First-principles data

trigonal ZrBrCl in P-3m1, #164, temperature: 300
functional: r2SCAN+rVV10
vdW-corrected r2SCAN phonon thermal conductivity κ_ph in the direction of best heat conduction at room temperature: 25.6 W/mK
lowest principal lattice thermal conductivity at room temperature from the phonon Boltzmann equation with r2SCAN force constants: 1.21 W/mK
r2SCAN+rVV10 anisotropy ratio (max/min) of the lattice thermal conductivity at room temperature: 21.3
average lattice thermal conductivity κ_L at room temperature without isotope scattering (Boltzmann transport equation, r2SCAN): 18.25 W/mK
r2SCAN+vdW average phonon linewidth-to-frequency ratio at room temperature: 0.4 %
off-diagonal share of the lattice thermal conductivity at room temperature from r2SCAN Boltzmann transport: 0.0 %

monoclinic KAlTe2 in C2/c, #15
functional: r2SCAN, of the electrons alone, at long wavelengths
birefringence: 0.139
n: 2.223